First-principles data

Calculations on BIrMn in Amm2 with r2SCAN yield a density of 12.42 g/cm³, an energy above competing phases of 34 meV/atom, a cohesive energy of 5.92 eV/atom and a states at Fermi level of 0.29 per eV per atom.
With r2SCAN, we obtain for Al3Co4Mn in Im-3m a shear modulus of 113 GPa and a Young's modulus of 282 GPa.
With r2SCAN+rVV10, we obtain for PtC in P-1 a volume of 11.9 Å³/atom.
With r2SCAN, we obtain for B6CoScV in Pmma a net magnetic moment of 0.00 μB/atom.
Calculations on barium carbide (BaC2) in Cmmm with r2SCAN yield a net magnetic moment of 0.00 μB/atom.
Calculations on LiO4VY in Pbcm with r2SCAN+U yield a density of 4.54 g/cm³ and an energy above competing phases of 46 meV/atom.
Calculations on Al3GaO6 in P-1 with derived from the RPA on the volume (on r2SCAN's orbitals) yield a density by the RPA of 4.23 g/cm³.
Calculations on AcS2 in Pnma with HSE06 yield a theoretical least direct gap of 2.30 eV.
With r2SCAN, we obtain for CrGa3N3V5 in P3m1 a volume of 11.9 Å³/atom.
Calculations on CTi8 in Fm-3m with r2SCAN yield a largest atomic moment of 0.74 μB, a magnetisation of 0.00 T, a size of the spin polarisation at Fermi level of 0.00 % and a lead of parallel spins over the best other order of -14 meV per magnetic atom.
Calculations on MgNPS2 in P212121 with r2SCAN+rVV10 yield a formation energy of -0.89 eV/atom.
With PBEsol, we obtain for the (114) surface of TaV2Mo2C3 in I4/mmm a work function of 3.94 eV.
With r2SCAN, we obtain for Ba3Hf6O17Sb2Sr4V2 in I4/mmm a largest atomic moment of 2.18 μB, a magnetisation of 0.00 T, a size of the spin polarisation at Fermi level of 0.00 % and a lead of parallel spins over the best other order of -257.8 meV per magnetic atom.
With r2SCAN, we obtain for InO4Os in Pnc2 a formation energy of -1.38 eV/atom.
Calculations on AuNbSe4 in C2/m with r2SCAN+rVV10 yield a formation energy of -0.44 eV/atom.
Calculations on Y2MoN4 in P21/c with r2SCAN yield a volume of 14.0 Å³/atom.